{"compound": "manganese iron fluoride (MnFeF6)", "space_group": "P2_1/c", "method": "r2SCAN+U", "modulus of elasticity in shear [GPa]": 34, "Young's modulus [GPa]": 69}
{"compound": "HfGa2 intermetallic", "space_group": "I4_1/amd", "method": "r²SCAN", "total magnetic moment per atom [μ_B/atom]": 0.00}
{"compound": "LaPdCu2 intermetallic", "space_group": "Pmma", "method": "r2SCAN+rVV10", "total magnetic moment per atom [μ_B/atom]": 0.00}
{"compound": "palladium telluride (Pd7Te)", "space_group": "Fm-3m", "method": "r2SCAN+DMFT at 600 K with a fixed double counting", "spectral weight on magnetic ions normalised to the total at the poorer edge of the DMFT energy gap, assigned 0 if there is no gap or a broad band sets it [%]": 0.00}
{"compound": "SrNi5Si3", "space_group": "Cmcm", "method": "r²SCAN", "compression modulus [GPa]": 143}
{"compound": "nickel tin oxide (Ni2SnO5)", "space_group": "P-3m1", "method": "r2SCAN+U+rVV10", "mass per unit volume [g cm⁻³]": 5.96, "energy above the convex hull of competing phases [meV/atom]": 328, "Fermi-level density of states [per eV per atom]": 0.27}
{"compound": "ZrNbMoMn3 intermetallic", "space_group": "P6_3mc", "method": "r²SCAN", "mean atomic volume [Å³/atom]": 15.8}
{"compound": "CaAlIO6 (0001)", "space_group": "P312", "method": "r²SCAN", "ionization potential (IP) [eV]": 5.04}
{"compound": "CaLaThB3N6", "space_group": "P-1", "method": "HSE", "calculated band gap Eg [eV]": 3.33}
{"compound": "yttrium iron nickel silicide (Y4Fe6NiSi9)", "space_group": "C2", "method": "r²SCAN", "mass per unit volume [g cm⁻³]": 5.42, "energy above the convex hull of competing phases [meV/atom]": 51, "crystal binding energy relative to isolated atoms [eV/atom]": 5.13, "Fermi-level density of states [per eV per atom]": 0.48}
{"compound": "Ge2TeS6", "space_group": "P2_1/c", "method": "r2SCAN+rVV10", "mass per unit volume [g cm⁻³]": 3.36, "energy above the convex hull of competing phases [meV/atom]": 20, "crystal binding energy relative to isolated atoms [eV/atom]": 3.48}
{"compound": "gallium silicide (GaSi2)", "space_group": "Imm2", "method": "r²SCAN", "ΔEf [eV/atom]": 0.19}